Calculated properties

At the PET-OMat-S (machine-learned potential) level, a freestanding sheet of Sb<sub>2</sub>SeTe<sub>2</sub> (+3.6% biaxial strain in its plane) shows a softest optical mode frequency at q = 0 (negative if unstable) of 44.64 cm⁻¹.
At the revTPSS level, InGa<sub>2</sub>N<sub>3</sub> (space group No. 36) shows a calculated VBM–CBM gap of 0.90 eV.